{"compound": "a-SiO2 (4.1 OH/nm²)", "system": "full inhibitor layer of 1,2-ethanedithiol (bound by ethanedithiol → C2H5S2* + H*, opening a bond of the surface), in-plane cell area 1.45 nm², areal density of 3.4 molecules/nm²", "method": "r2SCAN+rVV10", "remark": "one patch of a glass that a learned potential made; sensitive to the site; the slab has a lower form; this layer may not form", "average sulfur–silicon distance for the bonds that attach the adsorbate to the surface [Å]": 2.12, "mean Bader charge of the largest adsorbed fragment of a molecule [e]": -0.68, "change in surface dipole moment per simulation cell from the uninhibited surface (positive when its positive end faces outward) [e Å]": -0.28}
{"compound": "a-Si3N4 surface bearing 4.3 NH2 groups and 4.3 NH groups per nm²", "system": "full inhibitor layer of ethanethiol (bound by EtSH + NH2* → C2H5S* + NH3), in-plane cell area 1.16 nm², areal density of 3.4 molecules/nm²", "method": "r2SCAN+rVV10", "remark": "one patch of a glass that a learned potential made; the slab has a lower form; this layer may not form", "average sulfur–silicon distance for the bonds that attach the adsorbate to the surface [Å]": 2.16, "mean Bader charge of the largest adsorbed fragment of a molecule [e]": -0.71, "change in surface dipole moment per simulation cell from the uninhibited surface (positive when its positive end faces outward) [e Å]": -0.40}
{"compound": "2×1-reconstructed Si(100) with both atoms of each dimer terminated by one Cl apiece", "system": "full inhibitor layer of butanethiol (bound by BuSH + Cl* → C4H9S* + HCl), in-plane cell area 1.18 nm², areal density of 6.8 molecules/nm²", "method": "r2SCAN+rVV10", "remark": "the full layer is unfavourable at 200 °C and 100 Pa; this layer may not form", "average sulfur–silicon distance for the bonds that attach the adsorbate to the surface [Å]": 2.14, "mean Bader charge of the largest adsorbed fragment of a molecule [e]": -0.68, "change in surface dipole moment per simulation cell from the uninhibited surface (positive when its positive end faces outward) [e Å]": 1.44}
{"compound": "bare NiSi(010), in the setting Pnma, whose b is the shortest axis", "system": "inhibitor layer of butanethiol (bound by BuSH → C4H9S* + H*), 1.13 nm² cell, 0.9 molecules per nm²", "method": "r2SCAN+rVV10", "remark": "the slab has a lower form", "average sulfur–silicon distance for the bonds that attach the adsorbate to the surface [Å]": 2.33, "mean Bader charge of the largest adsorbed fragment of a molecule [e]": -0.65, "change in surface dipole moment per simulation cell from the uninhibited surface (positive when its positive end faces outward) [e Å]": 0.39}